First-principles data

formula, system, method, remark, vacuum-level shift upon adsorption (vs. the adsorbate-free surface) [eV]
bare α-Al2O3(0001), "intact adsorbed Br2, coverage 0.73 per nm²", r2SCAN on r2SCAN+rVV10 geometries, -, 0.11
C-face 4H-SiC(000-1) with 1 ML of H in on-top sites, "adsorbed atomic O, at a coverage of 1.02/nm²", r2SCAN on r2SCAN+rVV10 geometries, "at best metastable, as a reacted form is lower; a bond of the surface opens", 0.31
monoclinic HfO2(-111) hydroxylated to 2.3 bridged and 2.3 terminal OH groups/nm², "intact adsorbed BMe3, at a coverage of 0.76/nm²", r2SCAN on r2SCAN+rVV10 geometries, -, 0.44
clean InP(110), "intact adsorbed MoF6, at a coverage of 0.68/nm²", r2SCAN on r2SCAN+rVV10 geometries, -, 0.45
"TiO2(001) (anatase, hydroxylated, terminal OH at 4.7 nm⁻²)", "reacted F2 (split into 2 × F (on Ti)), at a coverage of 0.78/nm²", r2SCAN on r2SCAN+rVV10 geometries, the real surface's full reconstruction is left out; other products may be lower, 0.38
bare monoclinic ZrO2(-111), "intact adsorbed BF3, coverage 0.75 per nm²", r2SCAN on r2SCAN+rVV10 geometries, -, 0.61
bare zinc-blende ZnS(110), "intact adsorbed SiMe3(NMe2), coverage 0.82 per nm²", r2SCAN on r2SCAN+rVV10 geometries, -, -1.03
"bare Ge(100), with buckled dimers (p(2×2))", "intact adsorbed SiMe3(NHSiMe3), coverage 0.78 per nm²", r2SCAN on r2SCAN+rVV10 geometries, -, -1.11
"AlN(10-10), with one NH2 on each top Al and one H on each top N", "intact adsorbed Hf(NMe2)4, coverage 1.08 per nm²", r2SCAN on r2SCAN+rVV10 geometries, -, 0.69
silanol-terminated α-quartz SiO2(0001) slab (geminal SiOH: 9.7 nm⁻²), "intact adsorbed GaCl3, at a coverage of 0.70/nm²", r2SCAN on r2SCAN+rVV10 geometries, -, 0.54
(111) face of silicon whose topmost atoms each carry a single hydrogen atom, "reacted CF3COOH (turned into C2H2F3O2 (with H from the slab, on Si)), at a coverage of 0.87/nm²", r2SCAN on r2SCAN+rVV10 geometries, other products may be lower, 0.30
a-InGaZnO4 with OH coverage of 6.9 nm⁻², "adsorbed product of the step O-W(NtBu)2(NMe2)* + H2O → O-W(NtBu)2(OH)* + HNMe2 (earlier: W(NtBu)2(NMe2)2 binds at O-H and loses NMe2 as HNMe2), at a coverage of 0.86/nm²", r2SCAN on r2SCAN+rVV10 geometries, "one small patch, and a learned potential made the glass; the surface is metastable, as it has a lower form; the product may have lower forms", -0.55
clean Cu2O(111), "reacted HF (split into F (on Cu) and H (on O)), at a coverage of 0.81/nm²", r2SCAN on r2SCAN+rVV10 geometries, "another termination may be more stable; the surface is metastable, as it has a lower form; includes a rearrangement of the slab; other products may be lower", 0.04
"a-Si2N2O carrying 1.7 NH2, 3.4 OH and 3.4 NH groups per square nanometre", "intact adsorbed HfCl4, at a coverage of 0.85/nm²", r2SCAN on r2SCAN+rVV10 geometries, "one small patch, and a learned potential made the glass; the surface is metastable, as it has a lower form", 1.22
"SnO2(110) (rutile), hydroxylated, with 4.7 terminal OH/nm² and 4.7 bridging OH/nm²", "adsorbed product of the step O-H* + O-ZnEt* → (O)2Zn* + C2H6 (earlier: ZnEt2 binds at O-H and loses Et as C2H6), at a coverage of 0.78/nm²", r2SCAN on r2SCAN+rVV10 geometries, the product may have lower forms, -0.38
"hydroxylated wurtzite ZnO(10-10), with 3.0 terminal OH, 3.0 bridging OH and 3.0 H2O per nm²", "adsorbed product of the step O-H* + SiH2Cl2 → O-SiH2Cl* + HCl, coverage 0.75 per nm²", r2SCAN on r2SCAN+rVV10 geometries, the product may have lower forms, 0.24